crystal & system & method & remark & result \\
\hline
H$_2$_ads → 2 H_ads on Ir(111) (NH precoverage = 7.8 nm⁻²) & surface cell area 1.03 nm² & harmonic transition-state theory on RPBE//rev-vdW-DF2 & the layer has a lower arrangement that the search missed; the barrier may be too high, as the path starts above the reactants' lowest state; counts from the reactant's rearranged layer; the top may be too high, as its layer is in a higher form than the reactant's; the saddle is mainly another motion than the bond's breaking & log10 of the reaction probability per collision from the gas (300 °C, if the layer doesn't block it) -5.9 \\
bare Mo(110) & band of the antisymmetric deformation of CH3 bonded to three Mo (the higher in wavenumber of 2 such; one mode per cell) at the reacting site after the step GaMe3 → GaMe2* + Me*, 1.1 nm² cell & DFT (PBEsol) & such values missed their lab check in r2SCAN+rVV10; the product may have lower forms & harmonic wavenumber 1228 cm-1 \\
a-GaZnO (Ga:Zn = 1:5) & Ga atom (with a share of the trapped electrons; neighbours O at 1.89, 1.91 and 1.92 Å; nearest metal Zn at 2.68 Å; 1.46 Å from the defect) at an O vacancy (charge 0; the missing O was bonded to 1 Ga and 2 Zn; nearest metals Ga at 1.5 Å, Zn at 1.5 Å, Zn at 1.8 Å, Ga at 3.1 Å and Zn at 3.2 Å) & DFT (r2SCAN) & not checked against measurements; a learned potential made the glass; with the core hole its sign may differ & initial-state Ga 1s binding-energy shift (relative to its element's mean in the defect-free film) 0.34 eV; initial-state Ga 1s binding-energy shift (relative to the same atom without the defect) 0.46 eV \\
amorphous In-Ga oxide (In:Ga = 1:2) & In atom (bonded to 6 O; 3.65 Å from the defect) at interstitial H (charge +1; as a hydroxyl; nearest metals Ga at 2.4 Å, Ga at 2.4 Å, Ga at 3.0 Å, Ga at 3.1 Å and In at 3.4 Å) & DFT (r2SCAN) & such values missed their lab check, which had only other elements; a learned potential made the glass; the sign means little, as η is near 1 & quadrupole coupling C_Q of ¹¹⁵In -227 MHz; field-gradient asymmetry η 1 \\
N adsorbed on Al-terminated Al$_3$Ti(110) & N coverage 10.0 atoms/nm² (7 per cell), most weakly bound adatom at its most stable site, the rest staying adsorbed & rev-vdW-DF2 & the layer reconstructs the surface, and other reconstructions may be lower; metastable, as a structure with a displaced host atom lies over 1 eV lower & largest displacement of a host atom (in the cell, from all its N atoms together) 1.32 Å; strain energy of the host lattice (in the cell, from all its N atoms together) 5.36 eV \\
In-Ga-Zn oxide (amorphous, 2:1:2 metal atomic ratio) & Zn atom (neighbours O at 1.84, 1.89 and 1.98 Å; nearest metal In at 3.09 Å; 2.76 Å from the defect) at an O vacancy (charge +2; the missing O was bonded to 2 In and 1 Zn; nearest metals In at 2.3 Å, Zn at 2.6 Å, Zn at 2.8 Å, In at 2.9 Å and Zn at 3.2 Å) & r2SCAN ΔSCF & not checked against measurements; a learned potential made the glass; without the cell's charged background, about 0.2 eV higher per unit of positive charge & core-level Zn 2p binding-energy shift (relative to its element's mean in the defect-free film) 0.93 eV \\
aqueous etch step in which H$_3$PO$_4$ breaks the Si-O bond of the Al-silicate cluster Si(OH)$_3$-OAl(OH)$_2$(H$_2$O) & 3 added explicit waters, c(etchant) = 1 mol/L, along the associative path & ωB97M-V/SMD//B3LYP-D4 & this method missed its lab check; includes the metal's uptake of water; the metal may hold too few waters; forms with a further bridge, which can be much lower, were left out & electronic energy of the reactant complex relative to the separated reactants -111.3 kJ/mol; electronic energy of the first transition state relative to the separated reactants (Si-O forms and H transfer) -67.1 kJ/mol; electronic energy of the intermediate relative to the separated reactants (adduct) -80.9 kJ/mol; electronic energy of the second transition state relative to the separated reactants (Si-O breaks) -48.9 kJ/mol \\
($\bar{1}$11)-oriented monoclinic ZrO$_2$ after surface hydroxylation (4.5 × 10¹⁴ OH/cm² in bridging sites) & N atom (bonded to H and 2 C; donating an H bond to O) of intact adsorbed pyrrole, surface coverage 0.75 nm⁻² & r2SCAN ΔSCF on r2SCAN+rVV10 geometries & its lab check passed, but had no case like this & core-level N 1s binding energy (from the vacuum level of the adsorbate-free surface, calibrated to one measured line) 404.79 eV \\